Calculated properties

We ran HSE06 on r2SCAN geometries on an O atom (bonded to 2 In and 1 Ga at 1.80 to 2.39 Å) in InGaZnO4 with an amorphous structure (quenched sample no. 3, free of defects) (remark: such values missed their lab check; a learned potential made the glass) and found that its electric quadrupole coupling constant C_Q of the O-17 nucleus is 4.57 MHz.